As$_2$Sc$_3$ [Pnma] by r²SCAN => rms atomic displacement of scandium per Cartesian direction at 298 K 0.080 angstrom, rms atomic displacement of arsenic per Cartesian direction at 298 K 0.077 angstrom